First-principles data

| crystal | symmetry | functional | B_0 [GPa] | experiment |
|---|---|---|---|---|
| Re7B3 | P63mc | DFT-r2SCAN | 389 | bulk modulus 390 GPa (high-pressure X-ray diffraction) |